Calculated properties

HSE06 predicts that a ZrIrP(100) slab (Pnma, No. 62) (16.2 Å film) has a density of states N(E) averaged over approximately E_F ± 0.2 eV of 0.139 states/eV per atom.
PBEsol predicts that Au incorporated on the Pt sublattice in Fe6CoPt (Pmmm, No. 47) (1 in 4) has a lattice parameter along the a axis of 2.907 angstrom, a cell length b of 4.060 angstrom, a length of lattice vector c of 8.047 angstrom, an average bond length at the dopant site (14 nearest neighbors) of 2.694 angstrom and a volume change per atom of 0.414 %.
HSE06 predicts that a Mg2NbPd3(101) slab (P4/mmm, No. 123) (8.5 Å film) has a theoretical E_gap of 0.00 eV.
r2SCAN predicts that a V2CrB6(10-10) slab (P6/mmm, No. 191) (17.8 Å film) (remark: doubtful) has a theoretical E_gap of 0.00 eV.
PBEsol predicts that Nb5Mo (C2/m, No. 12) has a theoretical E_gap of 0.00 eV.
PBEsol predicts that Mn2IrRh2PtAl2 (P-4m2, No. 115) has an average volume per atom of 13.6 Å³/atom.
HISS gives a Na2TaVSe4(11-20) slab (P-6m2, No. 187) (8.6 Å film) (remark: doubtful: the cells may be in different spin or electronic states, so their differences needn't come from the stated change) a theoretical E_gap of 0.48 eV.
r2SCAN gives Ni3InSnS2 (R-3m, No. 166) a lattice parameter along the a axis of 5.396 angstrom and a length of lattice vector c of 13.34 angstrom.